First-principles data

oxygen vacancy (V_O) in low-density amorphous InGaZnO$_{4}$ (ρ = 4.75 g/cm³), 168-atom model no. 3 by HSE06 + transition-state theory with r2SCAN prefactors (remark: a learned potential made the glass; not checked against measurements) -> activation energy of the defect's diffusivity (charge +2, 100 to 400 °C) 1.61 eV, log10 of the diffusivity's Arrhenius prefactor in cm²/s (charge +2, 100 to 400 °C) 0.2
interstitial H in amorphous Ga-Zn oxide (Ga:Zn = 5:1), 174-atom sample no. 2 by DD-PBE0 + transition-state theory with r2SCAN prefactors (remark: a learned potential made the glass; the activation energy is too high, to judge by measurements) -> activation energy of the defect's diffusivity (charge +1, 100 to 400 °C) 0.87 eV, log10 of the diffusivity's Arrhenius prefactor in cm²/s (charge +1, 100 to 400 °C) -2.6